DFT results

[HSE06 ΔSCF on r²SCAN+rVV10 geometries] OH/H2O-terminated AlN(0001) (3:1, one adsorbate on each top Al atom), surface O atom (bonded to Al, and to Si of the adsorbate; 0.1 Å above the adsorbate-free surface's top heavy atom) beside intact adsorbed SiCl4, coverage 1.00 per nm² (remark: its lab check passed, but had no case like this; the slab has an unscreened polarization field; the surface is metastable, as it has a lower form; partly dissociated, with a bond stretched by over 18%; the slab's own field lowers the top's lines by roughly 0.55 eV against the substrate's; a bond of the surface opens): O 1s binding energy (referenced to the vacuum level of the adsorbate-free surface, calibrated to one measured line) = 535.88 eV
[r²SCAN ΔSCF on r²SCAN+rVV10 geometries] α-Al2O3 (0001) (hydroxylated, bridging OH: 15.3 nm⁻²), surface O atom (bonded to H and 2 Al, and to Ti of the adsorbate; donating an H bond to O; 0.2 Å above the adsorbate-free surface's top heavy atom) beside intact adsorbed Ti(OEt)4, coverage 0.73 per nm² (remark: its lab check passed, but had no case like this): O 1s binding energy (referenced to the vacuum level of the adsorbate-free surface, calibrated to one measured line) = 535.87 eV, O 1s binding energy shift relative to the substrate peak = 1.63 eV, initial-state part of BE(O 1s) − BE(substrate O 1s) = 1.41 eV, core-hole screening contribution to the O 1s BE shift relative to the substrate signal = 0.22 eV
[PBEsol ΔSCF on r²SCAN+rVV10 geometries] hydroxylated (001) face of monoclinic-phase HfO2 bearing 7.6 bridging OH groups per square nanometer, surface O atom (bonded to H and 2 Hf, and to Hf of the adsorbate; 0.2 Å above the adsorbate-free surface's top heavy atom) beside the adsorbed product of the step O-HfCl3* + H2O → O-HfCl2(OH)* + HCl (earlier: HfCl4 binds at O-H and loses Cl as HCl), coverage 0.95 per nm² (remark: its lab check passed, but had no case like this; the product may have lower forms): O 1s binding energy (referenced to the vacuum level of the adsorbate-free surface, calibrated to one measured line) = 537.25 eV, O 1s binding energy shift relative to the substrate peak = 1.85 eV
[PBEsol ΔSCF on r²SCAN+rVV10 geometries] clean (-111)-oriented monoclinic ZrO2 surface, surface O atom (bonded to 2 Zr, and to Si of the adsorbate; 0.2 Å above the adsorbate-free surface's top heavy atom) beside reacted SiH3Cl (split into SiH3 (on O) and Cl (on Zr)), coverage 0.75 per nm² (remark: its lab check passed, but had no case like this; other products may be lower): O 1s binding energy (referenced to the vacuum level of the adsorbate-free surface, calibrated to one measured line) = 536.29 eV, O 1s binding energy shift relative to the substrate peak = 0.95 eV
[r²SCAN ΔSCF on r²SCAN+rVV10 geometries] α-cristobalite SiO2(101) with 4.9 Q³ silanols/nm², O atom (in C4H13N2O3Si; bonded to 2 O) of the adsorbed product of the step O-SiH(NMe2)2* + O3 → O-SiH(NMe2)(NMeCH2-OOOH)* (earlier: SiH(NMe2)3 binds at O-H and loses NMe2 as HNMe2), coverage 0.61 per nm² (remark: its lab check passed, but had no case like this; the product may have lower forms; less sure, as electrons probably drifted into a level that the hole pulls down): O 1s binding energy (referenced to the vacuum level of the adsorbate-free surface, calibrated to one measured line) = 540.49 eV, O 1s binding energy shift relative to the substrate peak = 2.52 eV, core-hole screening contribution to the O 1s BE shift relative to the substrate signal = -0.55 eV
[HSE06 ΔSCF on r²SCAN+rVV10 geometries] amorphous InGaZnO4 with 6.9 OH per nm², surface O atom (bonded to H and In, and to Al of the adsorbate; 0.3 Å above the adsorbate-free surface's top heavy atom) beside the adsorbed product of the step O-AlEt2* + H2O → O-AlEt(OH)* + C2H6 (earlier: AlEt3 monomer binds at O-H and loses Et as C2H6), coverage 0.86 per nm² (remark: its lab check passed, but had no case like this; one small patch, and a learned potential made the glass; the surface is metastable, as it has a lower form; the product may have lower forms): O 1s binding energy (referenced to the vacuum level of the adsorbate-free surface, calibrated to one measured line) = 536.93 eV, O 1s binding energy shift relative to the substrate peak = 2.40 eV
[HSE06 ΔSCF on r²SCAN+rVV10 geometries] In2O3(111) (bixbyite, clean surface), O atom (bonded to H and C, and to In of the surface; donating an H bond to O) of intact adsorbed hexafluoroacetylacetone (enol), coverage 0.56 per nm² (remark: its lab check passed, but had no case like this): O 1s binding energy (referenced to the vacuum level of the adsorbate-free surface, calibrated to one measured line) = 538.04 eV, O 1s binding energy shift relative to the substrate peak = 3.13 eV
[r²SCAN ΔSCF on r²SCAN+rVV10 geometries] clean (100) surface of MgO, surface O atom (bonded to 4 Mg, and to Si of the adsorbate; 0.7 Å above the adsorbate-free surface's top heavy atom) beside the adsorbed product of the step Si2Cl6 → SiCl3* + SiCl3* (SiCl3 = trichlorosilyl), coverage 0.71 per nm² (remark: its lab check passed, but had no case like this; the product may have lower forms): O 1s binding energy (referenced to the vacuum level of the adsorbate-free surface, calibrated to one measured line) = 536.49 eV, O 1s binding energy shift relative to the substrate peak = 2.62 eV, initial-state part of BE(O 1s) − BE(substrate O 1s) = 2.70 eV, core-hole screening contribution to the O 1s BE shift relative to the substrate signal = -0.08 eV
[PBEsol ΔSCF on r²SCAN+rVV10 geometries] hydroxylated wz-ZnO(0001) (5.6 μ-OH nm⁻²), surface O atom (bonded to H and Zn, and to In of the adsorbate; 0.6 Å above the adsorbate-free surface's top heavy atom) beside the adsorbed product of the step O-In(NMe2)2* + H2O → O-In(NMe2)(OH)* + HNMe2 (earlier: In(NMe2)3 monomer binds at O-H and loses NMe2 as HNMe2), coverage 0.92 per nm² (remark: its lab check passed, but had no case like this; the slab has an unscreened polarization field; the slab's own field lowers the top's lines by roughly 0.2 eV against the substrate's; the product may have lower forms): O 1s binding energy (referenced to the vacuum level of the adsorbate-free surface, calibrated to one measured line) = 534.91 eV, O 1s binding energy shift relative to the substrate peak = 1.39 eV
[HSE06 ΔSCF on r²SCAN+rVV10 geometries] Cl-terminated Si(100)-(2×1) (one Cl per dimer atom), O atom (in CH2O; bonded to C, and to Si of the surface) of reacted HCHO (inserted into a surface Si-Si bond), coverage 0.85 per nm² (remark: other products may be lower): O 1s binding energy (referenced to the vacuum level of the adsorbate-free surface, calibrated to one measured line) = 537.35 eV
[PBEsol ΔSCF on r²SCAN+rVV10 geometries] Ge(100)-(2×1), with one OH and one H on each dimer, and every OH on the same side of the row, surface O atom (bonded to H, and to Si of the adsorbate; donating an H bond to O; 0.1 Å below the adsorbate-free surface's top heavy atom; one of 2 alike) beside reacted SiH2I2 (split into H3IO2Si (with H2O2 from the slab, with no bond to the surface), H (on Ge) and I (on Ge)), coverage 0.78 per nm² (remark: its lab check passed, but had no case like this; other products may be lower): O 1s binding energy (referenced to the vacuum level of the adsorbate-free surface, calibrated to one measured line) = 536.56 eV
[HSE06 ΔSCF on r²SCAN+rVV10 geometries] hydroxylated hexagonal La2O3(0001), with 10.0 OH per nm², surface O atom (bonded to H and 2 La, and to Al of the adsorbate; 0.2 Å above the adsorbate-free surface's top heavy atom) beside the adsorbed product of the step O-H* + AlMe3 → O-AlMe2* + CH4, coverage 0.83 per nm² (remark: its lab check passed, but had no case like this; one of several forms of this termination; the surface is metastable, as it has a lower form; the product may have lower forms; a little less sure, as it converged slowly): O 1s binding energy (referenced to the vacuum level of the adsorbate-free surface, calibrated to one measured line) = 535.42 eV
[RPBE ΔSCF on r²SCAN+rVV10 geometries] adsorbate-free Al(111), O atom (in CO; bonded to C) of the adsorbed product of the step Ni(CO)4 → Ni(CO)3* + CO*, coverage 0.91 per nm² (remark: its lab check passed, but had no case like this; the product may have lower forms): O 1s core-level binding energy relative to E_F (calibrated against one experimental peak) = 532.45 eV
[r²SCAN ΔSCF] amorphous Al2O3 between TaN(001) electrodes, O atom (bonded to 2 Al at 1.70 to 1.74 Å with an angle of 126°; 4.0 Å into the amorphous Al2O3 from the electrode's outer plane) in a stack (remark: atoms' shifts narrowly missed their lab check; one small model of the interface; the stack has a lower, rebuilt form; the oxide's binding energies are probably too high): O 1s BE (vs. E_F, calibrated to one measured line) = 531.83 eV
[HSE06 ΔSCF on r²SCAN+rVV10 geometries] OH/NH-terminated β-Si3N4(0001) with 6.0 OH nm⁻² and 6.0 NH nm⁻², surface O atom (bonded to Si; accepting 3 H bonds from N; level with the adsorbate-free surface's top heavy atom) beside reacted Ta(NMe2)5 (turned into C10H31N5Ta (with H from the slab, with no bond to the surface)), coverage 0.67 per nm² (remark: its lab check passed, but had no case like this; the surface is metastable, as it has a lower form; other products may be lower): O 1s binding energy (referenced to the vacuum level of the adsorbate-free surface, calibrated to one measured line) = 534.93 eV
[r²SCAN ΔSCF on r²SCAN+rVV10 geometries] (2×2)-O_fcc/Pt(111) at θ_O = 0.25, O atom (in C2H3O; bonded to C, and to Pt of the surface) of reacted acetic acid (split into C2H3O (on O and Pt) and OH (on Pt)), coverage 0.94 per nm² (remark: other products may be lower): O 1s core-level binding energy relative to E_F (calibrated against one experimental peak) = 530.83 eV
[r²SCAN ΔSCF on r²SCAN+rVV10 geometries] hydroxylated β-Ga2O3(010), with 5.8 terminal OH and 5.8 bridging OH per nm², surface O atom (bonded to 2 Ga, and to Ga of the adsorbate; 1.8 Å below the adsorbate-free surface's top heavy atom) beside the adsorbed product of the step O-GaMe2* + O3 → O-GaMe(OOOMe)* (earlier: GaMe3 binds at O-H and loses Me as CH4), coverage 0.73 per nm² (remark: its lab check passed, but had no case like this; the product may have lower forms): O 1s binding energy (referenced to the vacuum level of the adsorbate-free surface, calibrated to one measured line) = 536.18 eV, O 1s binding energy shift relative to the substrate peak = 0.44 eV, initial-state part of BE(O 1s) − BE(substrate O 1s) = 0.37 eV, core-hole screening contribution to the O 1s BE shift relative to the substrate signal = 0.07 eV
[PBEsol ΔSCF on r²SCAN geometries] TiN(001)/monoclinic HfO2(010)/TiN(001) capacitor with excess oxygen (7.5 atoms/nm²), O atom (bonded to 2 Ti at 1.92 to 1.94 Å and 1 Hf at 2.10 Å; bonded to the added Ti; 2.0 Å into the monoclinic HfO2(010) from the electrode's outer plane) at Ti on Hf's site (2.9 Å into the monoclinic HfO2(010) from the electrode's outer plane) in a stack (remark: atoms' shifts narrowly missed their lab check; one small model of the interface; the oxide's binding energies are probably too high): O 1s BE (vs. E_F, calibrated to one measured line) = 530.12 eV
[HSE06 ΔSCF on r²SCAN+rVV10 geometries] NH2-, OH- and NH-terminated amorphous Si2N2O (1.7, 3.4 and 3.4 per nm², respectively), surface O atom (bonded to H and Si, and to In of the adsorbate; donating an H bond to N; 1.0 Å below the adsorbate-free surface's top heavy atom) beside intact adsorbed InMe3, coverage 0.85 per nm² (remark: its lab check passed, but had no case like this; one small patch, and a learned potential made the glass; the surface is metastable, as it has a lower form): O 1s binding energy (referenced to the vacuum level of the adsorbate-free surface, calibrated to one measured line) = 537.23 eV, O 1s binding energy shift relative to the substrate peak = 0.91 eV
[r²SCAN ΔSCF on r²SCAN+rVV10 geometries] Y2O3(111) (bixbyite, clean surface), O atom (in CHO2; bonded to C, and to 2 Y of the surface) of reacted HCOOH (split into CHO2 (on Y) and H (on O)), coverage 0.52 per nm² (remark: its lab check passed, but had no case like this; other products may be lower): O 1s binding energy (referenced to the vacuum level of the adsorbate-free surface, calibrated to one measured line) = 537.06 eV, O 1s binding energy shift relative to the substrate peak = 3.25 eV, initial-state part of BE(O 1s) − BE(substrate O 1s) = 1.93 eV, core-hole screening contribution to the O 1s BE shift relative to the substrate signal = 1.32 eV
[PBEsol ΔSCF on r²SCAN+rVV10 geometries] pristine (101) facet of anatase TiO2, surface O atom (bonded to 2 Ti, and to Si of the adsorbate; 0.1 Å above the adsorbate-free surface's top heavy atom) beside reacted SiF4 (split into F3Si (on O and Ti) and F (on Ti)), coverage 0.86 per nm² (remark: its lab check passed, but had no case like this; other products may be lower): O 1s binding energy (referenced to the vacuum level of the adsorbate-free surface, calibrated to one measured line) = 537.06 eV, O 1s binding energy shift relative to the substrate peak = 1.39 eV
[RPBE ΔSCF on r²SCAN+rVV10 geometries] adsorbate-free Ir(111), O atom (in CO; bonded to C) of the adsorbed product of the step CCTBA → CO* + C11H10Co2O5* (CCTBA dissociates at its Co-C bond), coverage 0.98 per nm² (remark: its lab check passed, but had no case like this; the product may have lower forms): O 1s core-level binding energy relative to E_F (calibrated against one experimental peak) = 530.06 eV